Computed values

Calculations on Sc₃In₅ (Cmmm) with HSE06 yield a near-Fermi-level density of states (DOS, window half-width ≈ 0.2 eV) of 0.455 states/eV per atom, a VRH shear modulus G of 37.72 GPa, an aggregate Young's modulus Y (VRH) of 95.55 GPa, a Poisson's ratio (Voigt–Reuss–Hill average) of 0.267, a polycrystalline longitudinal sound velocity of 4.270 km/s and an aggregate shear-wave velocity VS of 2.408 km/s.

Calculations on CoSc₂O (R-3m) (-3% axial strain along [0001] at fixed cross-section) with LDA yield a near-Fermi-level density of states (DOS, window half-width ≈ 0.2 eV) of 0.659 states/eV per atom and a Fermi-surface average of vF of 3.314 10⁵ m/s.

Calculations on C15 YCo₂ (biaxially strained by -0.8% in the (111) plane) with mBEEF yield a near-Fermi-level density of states (DOS, window half-width ≈ 0.2 eV) of 0.740 states/eV per atom, a spin polarization ratio near the Fermi energy of -46.77 % and a largest atomic spin magnetic moment of 1.217 μB.

Calculations on CaYZn₂Ga₂ (P-3m1) (biaxially strained by -1% in the (0001) plane) with LDA yield a near-Fermi-level density of states (DOS, window half-width ≈ 0.2 eV) of 0.430 states/eV per atom.